DFT results

GaAlN2 (space group Cm), -0.75% biaxial strain in the (100) plane | DFT-r2SCAN | lattice constant a 11.56 Å | lattice constant b 3.123 Å | lattice constant c 5.404 Å | density 4.800 g/cm³ | mean distance to the nearest neighbour 1.894 Å | shortest distance from Al to its first shell of neighbours 1.873 Å
cubic intermetallic MnPtNiGa (space group F-43m) | DFT-PBEsol | density of states within about 0.2 eV of the Fermi level 0.617 states/eV per atom | mean Fermi velocity 4.703 10⁵ m/s | spin polarisation near the Fermi level -28.99 % | largest spin moment on one atom 3.507 μB
BaTeH6 (space group C2) | DFT-PBEsol | lowest optical phonon at the zone centre (negative if imaginary) 63.96 cm⁻¹
rhombohedral CaS$_2$C$_2$O$_6$H$_6$ (space group R-3) | SOGGA (remark: doubtful: it includes the strain energy of another functional's geometry) | energy of formation -1.13 eV/atom
monoclinic C$_2$N$_4$O$_4$Te$_3$ (space group C2/c), at p = 6 GPa | DFT (LDA) (remark: doubtful: the gap is so narrow that the bands may be crossed or inverted) | theoretical band gap 0.10 eV
rhombohedral scandium bismuth sulfide ScBiS$_3$ (space group R3c), -1% isotropic strain within the (0001) plane | r²SCAN+rVV10 | hole mass (harmonic mean over directions) 0.969 m_e
monoclinic C$_{12}$H$_6$Te$_6$ (space group C2/c) | rVV10 (remark: doubtful) | mean electron mass 1.35 m_e
cubic intermetallic Mg$_2$NiLi (space group Fm-3m) | HSE12s | bulk modulus 54 GPa
rhombohedral ordered Mg$_{0.8}$Cd$_{0.2}$S$_{0.6}$Se$_{0.4}$ (space group R3m) | DFT-PBEsol | energy of formation -1.20 eV/atom
WIr3 (space group Pm-3m) | LAK | density of states within about 0.2 eV of the Fermi level 0.658 states/eV per atom | mean Fermi velocity 4.696 10⁵ m/s
orthorhombic tantalum vanadium boride Ta$_4$VB$_6$ (space group Cmmm) | DFT-r2SCAN | volume 10.4 Å³/atom
BaCo3Cu2 (space group P6/mmm) | DFT-HSE06 | energy of formation 0.08 eV/atom
tetragonal barium strontium ruthenium selenide Ba$_2$SrRuSe$_6$ (space group I4/m) | mBEEF (remark: doubtful: it includes the strain energy of another functional's geometry) | energy of formation -1.24 eV/atom
monoclinic lutetium scandium tantalum oxide LuScTa$_2$O$_8$ (space group P2), +0.75% isotropic strain within the (100) plane | DFT-r2SCAN (remark: doubtful) | hole mass (harmonic mean over directions) 2.178 m_e
BiSbO4 (space group Cmmm) | DFT-PBEsol | energy of formation -1.36 eV/atom
AlB2-type plutonium diboride, uniaxial [0001] strain of +3% | DFT-PBEsol (remark: not the ground state) | net moment 1.29 μB/atom